First-principles data

Within r2SCAN, amorphous InSnO_x with In/Sn = 9/1 (atomic ratio) (remark: a learned potential made the glass; not checked against measurements) is found to have a 5-fold coordinated Sn fraction of 14 % and a 6-fold coordinated Sn fraction of 86 %.
Within r2SCAN, a-InSnZnO_x (In:Sn:Zn = 1:1:1) (remark: a learned potential made the glass; not checked against measurements) is found to have a 5-fold coordinated Sn fraction of 17 % and a 6-fold coordinated Sn fraction of 83 %.